Simulation summary

baddeleyite-type HfO2, Ru_Hf, net spin 2 μB at charge 0 and 1 μB at charge -1 by HISS (remark: this method missed its lab check) => trap level Et − Ev (0/-) 3.12 eV, trap depth Ec − Et (0/-) 3.45 eV
bare (001) surface of the monoclinic polymorph of WO3, ordered monolayer of the thiol C4H10S (R-SH → RS* + H*, R = butyl, H* on a surface anion), 1.84 molecules per nm², 1 per cell by r2SCAN+rVV10 on rev-vdW-DF2 geometries (remark: not checked against measurements; protons moved, so the layer isn't quite the equation's product) => monolayer formation energy per molecule from the uncoated substrate and the vapor (negative values favorable) -1.25 eV
one manganese atom on a free-standing, defect-free hexagonal BN monolayer by rev-vdW-DF2 on r2SCAN+rVV10 geometries (remark: not checked against measurements; assumes that the spin changes freely) => permeation barrier across the sheet, referenced to the landing site 5.76 eV
Si(100)-(2×1):F with one F on each dimer atom, etch step (*Ge)SiF3 + HF(g) → *GeH + SiF4(g) (HF breaking the last Si-Ge back bond; once the site has reacted with 2 F2; Ge in place of three of the site's Si neighbours), 1.18 nm² cell by r2SCAN+rVV10 => r(Ge–H) for the newly formed bond, product 1.52 angstrom
amorphous InGaZnO4 with a low mass density of 5.53 g cm⁻³, Zn atom (neighbours O at 2.01, 2.02, 2.03 and 2.47 Å; H at 1.71 Å; nearest metal Zn at 2.81 Å; 1.71 Å from the defect) at interstitial H (charge -1; as H on metal; nearest metals Zn at 1.7 Å, In at 1.9 Å, Zn at 2.9 Å, In at 2.9 Å and In at 3.4 Å) by LAK ΔSCF on r2SCAN geometries (remark: not checked against measurements; a learned potential made the glass; usually not the lowest form at this charge; without the cell's charged background, about 0.2 eV higher per unit of positive charge) => Zn 2p chemical shift in binding energy, referenced to the average of all Zn sites in the defect-free film 0.56 eV
amorphous In-Ga-Zn oxide (In:Ga:Zn = 1:3:2), O atom (bonded to 2 Ga and 1 Zn; 2.84 Å from the defect) at an O vacancy holding one H (charge -1; as H on metal; the missing O was bonded to 3 Ga; nearest metals Ga at 1.6 Å, Ga at 1.8 Å, Ga at 2.1 Å, Ga at 3.4 Å and Ga at 3.6 Å) by r2SCAN (remark: not checked against measurements; a learned potential made the glass; metals trap two of the electrons, and in HSE06 such forms are almost never as stable as charge +1; without the cell's charged background, about 0.2 eV higher per unit of positive charge; with the core hole its sign may differ) => initial-state O 1s core-level binding energy shift relative to the O average in the defect-free film -0.53 eV, O 1s BE shift (initial state only, same atom, defective minus pristine) -0.27 eV
hydroxylated α-cristobalite SiO2(101) (single silanols, 4.9 OH/nm²), band of the antisymmetric N-C stretch of CH3 bonded to N (mixed with the rock of CH3 bonded to C; rock of CH3 bonded to N; one mode per cell) at the reacting site after the step O-H* + Mo(NtBu)2(NMe2)2 → O-Mo(NtBu)2(NMe2)* + HNMe2, 1.6 nm² cell by r2SCAN+rVV10 (remark: such values missed their lab check in r2SCAN+rVV10; the product may have lower forms) => harmonic normal-mode frequency 1180 cm^-1
acid dissociation [Pb(NH2OH)(H2O)5]²⁺ ⇌ [Pb(NH2OH)(OH)(H2O)4]⁺ + H⁺ in water, ligand, in any protonation state: hydroxylamine by ωB97M-V/SMD//B3LYP-D4 with no outer waters and a literature proton hydration energy (remark: this method missed its lab check; the method's mean absolute error on like measurements is 4.1 log units) => acid dissociation constant (pKa) at 25 °C 5.6, standard Gibbs free energy of reaction at 25 °C 32.1 kJ/mol
clean NiSi(010) slab (Miller indices referred to the Pnma cell with b shortest), F atom (in F5Mo; bonded to Mo; one of 2 alike) of reacted MoF6 (split into F4Mo (on Ni and Si) and 2 × F (on Si)), coverage 0.89 per nm² by RPBE ΔSCF on r2SCAN+rVV10 geometries (remark: its lab check passed, but had no case like this; the thin slab distorts; the surface is metastable, as it has a lower form; other products may be lower) => F 1s core-electron binding energy (CEBE) from EF on a scale anchored to one measured line 683.60 eV
a free-standing (100) film of 6 cation layers cut from β (C2/m) Ga2O3, indexed on a 12.2 × 3.0 × 5.8 Å cell, bare by r2SCAN+rVV10 (remark: not checked against measurements) => interlayer spacing between cation layers 1 and 2 (numbered from the surface, averaged over both faces) 2.968 angstrom, interlayer spacing between cation layers 2 and 3 (numbered from the surface, averaged over both faces) 2.942 angstrom, interlayer spacing between cation layers 3 and 4 (numbered from the surface, averaged over both faces) 2.969 angstrom
reaction AlH2(iPr-amd)* → AlH(iPr-amd)* + H* on Al/Ni-terminated NiAl(110), iPr-amd: N,N'-diisopropylacetamidinate by harmonic transition-state theory on rev-vdW-DF2 (remark: this method missed its lab check on barriers) => log10 of the forward rate coefficient in s⁻¹ at 200 °C 12.9, log10 of the forward rate coefficient in s⁻¹ at 300 °C 13.0, log10 of the forward rate coefficient in s⁻¹ at 400 °C 13.1, log10 of the reverse rate coefficient in s⁻¹ per surface site at 300 °C, for unit coverages of the reacting species 11.5, log10 of the reaction probability per incident gas molecule at 300 °C 0.0
Mo(CH3)Cl3 adsorbed on the Mo(110) surface by RPBE//rev-vdW-DF2 (remark: the same calculation in rev-vdW-DF2 missed its lab check; a bond is so stretched that an adsorbate may be little more than its pieces) => formation energy referenced to solid Mo and gas-phase CH4, HCl and H2 -2.42 eV
nitrogen dangling bond (two silicon neighbors) with added hydrogen close to the interface between Si3N4 and (001) silicon, 1.4 Å into the amorphous Si3N4 from interface 2 by r2SCAN (remark: one site in one model; this method missed its lab check) => N–H bond length in charge state 0 1.011 angstrom, ν̃_harm(N-H), charge state 0 3543 cm^-1, anharmonic N-H stretch LVM frequency, charge state 0 3391 cm^-1, N-D stretch frequency in the harmonic approximation, charge state 0 2589 cm^-1, anharmonic N-D LVM wavenumber, q = 0 2507 cm^-1
decomposition of surface-bound Ta(CH3)3Cl to surface-bound Ta(CH3)2Cl and CH3 on aluminum-terminated Al3Ta(110) by rev-vdW-DF2 (remark: this method missed its lab check) => activation energy from the adsorbed reactant 0.64 eV
MoO2Cl2 on the unhydroxylated, clean rutile TiO2(110) slab, coverage 0.87 per nm², intact by RPBE-D3//r2SCAN+rVV10 (remark: not checked against measurements; depends on the slab's thickness; at best metastable, as a reacted form is lower in r2SCAN+rVV10) => adsorption energy, defined as E(adsorbate/surface) − E(surface) − E(free adsorbate) -1.32 eV
CuCl(110), ligand transfer Cl* + CF3COOH → CF3COO* + HCl, which hands CF3COO to a top Cu atom (originally bonded to 3 Cl), 1.60 nm² cell by rev-vdW-DF2//r2SCAN+rVV10 (remark: r2SCAN+rVV10 missed its lab check on barriers; no saddle was found; the ligand ends on another atom; the whole slab distorted, so it may not be the real surface) => E(TS) − E(adsorbed state) 1.13 eV
Zn/Hf co-substituted wurtzite AlN with cation-site fractions of 12.5% Zn and 12.5% Hf, stress-free, one quasi-random Al36Zn6Hf6N48 cell, lowest unconstrained path found for polarization reversal in 48 formula units by PBEsol (remark: not checked against measurements) => switching barrier Eb 67.9 meV per formula unit
bare TiN(100) surface, Zr atom (bonded to 4 Cl, and to N of the surface) of intact adsorbed ZrCl4, coverage 0.86 per nm² by r2SCAN ΔSCF on r2SCAN+rVV10 geometries (remark: not checked against measurements; less sure for a transition metal in a compound) => work-function-corrected Zr 3d5/2 binding energy shift vs. Zr with 4 bonded Cl neighbours in ZrCl4 vapour (Φ of the adsorbate-free surface added) -6.17 eV, initial-state component of the Zr 3d5/2 XPS chemical shift with respect to Zr coordinated by 4 Cl in gaseous ZrCl4, after addition of the adsorbate-free substrate's work function -2.63 eV, relaxation contribution to the Zr 3d5/2 chemical shift relative to Zr bonded to 4 Cl in the free ZrCl4 molecule, after addition of the adsorbate-free substrate's work function -3.54 eV
Si (Fd-3m) doped with 1.56 at.% substitutional Bi (7.7×10²⁰ cm⁻³), periodic array of neutral dopants, at the undoped r2SCAN lattice, site symmetry -43m by r2SCAN (remark: not checked against measurements) => average Bi nearest-neighbor distance 2.621 angstrom, magnitude of the Bi off-centring from the lattice site 0.00 angstrom, mean NN distance dNN of the replaced atom (undoped host) 2.357 angstrom
SiH2(NHtBu)2 adsorbed on bare Ru(0001), coverage 0.63 per nm², intact by r2SCAN+rVV10 (remark: at best metastable, as a reacted form is lower in r2SCAN+rVV10) => E_def(surface) 0.06 eV, adsorbate distortion energy 0.15 eV, ΔE_int of the deformed adsorbate and slab -1.29 eV, dispersion component of the adsorption energy from the nonlocal correlation functional -0.87 eV
C [Fd-3m], Ga_C, charge -1, no free-carrier scattering, 1e20 defects/cm³ by PBEsol (partly with r2SCAN force constants) + T-matrix and Boltzmann transport (remark: the same calculation in r2SCAN missed its lab check on dopants that give free carriers) => average defect scattering rate of 4 THz phonons from mass contrast alone 1.4 ns⁻¹, average defect scattering rate of 6 THz phonons from mass contrast alone 13 ns⁻¹, average defect scattering rate of 8 THz phonons from mass contrast alone 120 ns⁻¹, average defect scattering rate of 12 THz phonons from mass contrast alone 220 ns⁻¹, average defect scattering rate of 16 THz phonons from mass contrast alone 73 ns⁻¹, average defect scattering rate of 24 THz phonons from mass contrast alone 78 ns⁻¹
a free-standing (011) film of 8 cation layers cut from antipolar orthorhombic (Pbca) ZrO2, indexed on a 10.1 × 5.3 × 5.1 Å cell, with 3 H2O taken up on each face per 74 Å² cell by one-shot HSE06 on r2SCAN+rVV10 orbitals and geometries (remark: the same calculation in r2SCAN+rVV10 missed its lab check) => γ_surf (mean of both faces, relative to the crystal and free H2O at 0 K) 0.47 J/m^2, adsorption energy per H2O relative to the bare film (negative if favorable) -1.750 eV
W [Im-3m], jump of one solute Ti atom into a neighboring W vacancy, 2.74 Å jump with fractional vector 0.5, 0.5, 0.5 by PBEsol + a wind-force scattering model (remark: the same calculation in r2SCAN missed its lab check; the calculated sign isn't robust; its sign is often wrong in transition metals) => K (= Z*w·ρ, j ∥ jump direction, negative along the electron flow) 44 micro-ohm cm
C6H6 adsorbed on Si-terminated C54-TiSi2(111) precovered with 18.4 Si per nm², 1.36 nm² cell by rev-vdW-DF2 (remark: this method missed its lab check on clean surfaces; the surface itself rearranges; the layer rearranges into a lower form than its reference; an adsorbed state may be short-lived; the layer is metastable; it binds differently on the clean surface) => ΔΔE_ads vs. clean surface (positive = weaker binding) -0.29 eV
polar orthorhombic (Pca21) ZrO2 with La on 6.25% of the cation sites and Nb on 6.25% of the cation sites, (001) film at -2% biaxial strain, one quasi-random Zr28La2Nb2O64 cell by PBEsol (remark: not checked against measurements) => mean static k value at fixed strain 27.7, clamped out-of-plane dielectric constant of the film (static) 31.0, ε∞ (mean) 5.61, clamped static relative permittivity along a (long axis) 23.0, clamped static relative permittivity along b 29.1, polar-axis (c) static dielectric constant, strain-clamped 31.0
β-Si3N4, Cd_Si, net spin 2 μB at charge 0 and 1 μB at charge -1 by r2SCAN + one-dimensional multiphonon theory with HSE06 coupling (remark: the spin is unsure; from an extrapolated curve; near or past the s-wave limit, so it only shows fast capture; such values missed their lab check badly, and real capture can be far faster) => direct nonradiative multiphonon hole capture cross section at room temperature, initial charge state -1 4.8e-13 cm²
gas-phase dissociative ionization e⁻ + CH2NHMe → CH3NHCH⁺ + H + 2 e⁻, parent molecule: methylaminomethyl radical by PBE0-D3(BJ)//ωB97X-D3(BJ) (remark: not checked against measurements) => thermochemical reaction threshold ΔE(0 K) 10.81 eV
Si(OEt)4 adsorbed on bare bixbyite In2O3(111), coverage 0.56 per nm², intact by RPBE-D3//r2SCAN+rVV10 (remark: not checked against measurements) => adsorption energy, defined as E(adsorbate/surface) − E(surface) − E(free adsorbate) -1.42 eV
gaseous VMe4, name: tetramethylvanadium by ωB97M-V without VV10//ωB97X-D3(BJ) => net dipole moment 0.00 D
gaseous CHF=CF, name: 1,2-difluorovinyl radical by B2GP-PLYP-D3(BJ)//ωB97X-D3(BJ) => adiabatic electron affinity Eea 1.98 eV
gas-phase dissociative electron attachment e⁻ + GeMe(CF3) → Ge(CF3) + CH3⁻ by r2SCAN-D4//ωB97X-D3(BJ) (remark: not checked against measurements) => thermochemical reaction threshold ΔE(0 K) 2.78 eV
c-[C(O)CCHCH2CCHCHCH2]* + O* → c-[C(O)CCHCHCCHCHCH2]* + OH* on Rh(211) by rev-vdW-DF2 => C-H bond length in the transition state (breaking bond) 1.36 angstrom, H···O distance in the TS geometry (bond making) 1.25 angstrom, magnitude of the imaginary vibrational wavenumber at the saddle point, slab kept rigid 1517 cm^-1, transition-state net Bader charge of the adsorbate -1.43 e, ZPE difference between transition state and initial state -0.20 eV